Calculated properties

Compound; Space group; System; Functional; Static dielectric constant; experimental value
antifluorite Li2Te; -; at 4 GPa; r2SCAN; 7.0; -
alpha-Li2O; -; +1.2% biaxial strain in the (001) plane; PBEsol; 7.7; unstrained Li2O (Fm-3m): static permittivity 8.1 (single crystal, 298 K)
tetragonal N2 Te1 Th2; I4/mmm; -; r2SCAN; 31.8; -
rhombohedral Cd2 Mg1 S5 Zn2; R3m; at 6 GPa; PBE; 8.2; -